formula; symmetry; system; functional; remark; result
Sc3Ag2Ga4 (010) surface; #12; film 8.8 angstroms in thickness; PBEsol; -; DOS near EF (about ±0.2 eV) 0.616 states/eV per atom
Sc3Rh2In3; P-62m; (10-10) surface, 6.4 Å film; HISS; -; DOS near EF (about ±0.2 eV) 0.607 states/eV per atom
MgPdAuZn; -; film, in (110) orientation,, about 13 Å thick, with copper in place of the outermost gold; r2SCAN; -; DOS near EF (about ±0.2 eV) 0.378 states/eV per atom
W3Al8 (100) surface; #12; film 8.9 angstroms in thickness; EV93; -; DOS near EF (about ±0.2 eV) 0.561 states/eV per atom
BaPdZn2; Cmcm; -; r2SCAN; -; DOS near EF (about ±0.2 eV) 0.455 states/eV per atom
Ag5Al3; C2/m; -; PBEsol; -; DOS near EF (about ±0.2 eV) 0.248 states/eV per atom
Au (0001) surface; -; film 9.8 angstroms in thickness; HSE06; -; DOS near EF (about ±0.2 eV) 0.245 states/eV per atom
Nb5In (110) surface; #123; film 9.6 angstroms in thickness; HSE06; -; DOS near EF (about ±0.2 eV) 0.819 states/eV per atom
TiRu6Al5 (010) surface; #65; film 6.3 angstroms in thickness; r2SCAN+SOC; -; DOS near EF (about ±0.2 eV) 0.827 states/eV per atom
Y5NiSe4; #87; -; HSE06; -; DOS near EF (about ±0.2 eV) 0.555 states/eV per atom
MgTiZn (001) surface; #129; film 10.3 angstroms in thickness; r2SCAN+D3(BJ); -; DOS near EF (about ±0.2 eV) 0.447 states/eV per atom
Sc2RuCo (110) surface; #225; film 6.6 angstroms in thickness; PBEsol; -; DOS near EF (about ±0.2 eV) 1.257 states/eV per atom
Hf2Zr3C2N3; I4/mmm; (110) surface, 9.2 Å film; PBEsol; -; DOS near EF (about ±0.2 eV) 0.209 states/eV per atom
Sc5IrZn4; P4/mmm; -; PBEsol; -; DOS near EF (about ±0.2 eV) 0.813 states/eV per atom
PtAl4Ge; P4/mmm; (101) surface, 6.9 Å film; HISS+SOC; -; DOS near EF (about ±0.2 eV) 0.135 states/eV per atom
PtAu3 (11-20) surface; #166; film 8.5 angstroms in thickness; HSE06; doubtful; DOS near EF (about ±0.2 eV) 0.312 states/eV per atom
Ca2Ni2Ge; #15; -; r2SCAN+rVV10; -; DOS near EF (about ±0.2 eV) 0.525 states/eV per atom
Au6AgSn8 (0001) surface; #148; film 12.5 angstroms in thickness; HSE06; -; DOS near EF (about ±0.2 eV) 0.392 states/eV per atom
Y4CuIn (010) surface; #11; film 3.5 angstroms in thickness; PBEsol; -; DOS near EF (about ±0.2 eV) 1.422 states/eV per atom
CaYCu2Ga4; #38; -; r2SCAN; -; DOS near EF (about ±0.2 eV) 0.267 states/eV per atom
HfZrCoSi2; #119; -; optB86b-vdW; -; "DOS near EF (about ±0.2 eV) 0.819 states/eV per atom; spin polarization ratio near the Fermi energy 29.70 %; largest on-site spin moment 0.743 μ_B"
Lu2Pt (001) surface; #62; film 12.7 angstroms in thickness; N12; -; DOS near EF (about ±0.2 eV) 0.968 states/eV per atom
Zr2Si; #189; -; AM05; -; DOS near EF (about ±0.2 eV) 0.743 states/eV per atom
MnSeF; #156; isolated sheet, number of layers: 4; r2SCAN; -; "DOS near EF (about ±0.2 eV) 0.319 states/eV per atom; spin polarization ratio near the Fermi energy 99.99 %; largest on-site spin moment 4.011 μ_B"
LaAgZn2 (110) surface; #225; film 12.1 angstroms in thickness; HSE06; -; DOS near EF (about ±0.2 eV) 0.416 states/eV per atom
TiGe (001) surface; #63; film 9.2 angstroms in thickness; r2SCAN+SOC; -; DOS near EF (about ±0.2 eV) 0.382 states/eV per atom
Ca8Mg2Rh (001) surface; #12; film 20.1 angstroms in thickness; LDA; -; DOS near EF (about ±0.2 eV) 0.879 states/eV per atom
Co2AlGe2 (0001) surface; #164; film 14.1 angstroms in thickness; PBEsol; -; DOS near EF (about ±0.2 eV) 0.404 states/eV per atom
PrMnGe; P4/nmm; (100) surface, 4.0 Å film; r2SCAN; doubtful: the cell isn't fully relaxed; "DOS near EF (about ±0.2 eV) 1.944 states/eV per atom; spin polarization ratio near the Fermi energy 61.51 %; largest on-site spin moment 4.220 μ_B"
SrCuGaSi2 (100) surface; #119; film 6.4 angstroms in thickness; HSE06; -; DOS near EF (about ±0.2 eV) 0.237 states/eV per atom
ScInAl (11-20) surface; #187; film 13.9 angstroms in thickness; N12-SX; -; DOS near EF (about ±0.2 eV) 0.318 states/eV per atom
NbNi2Sn (110) surface; #225; film 6.5 angstroms in thickness; r2SCAN+rVV10; -; DOS near EF (about ±0.2 eV) 0.907 states/eV per atom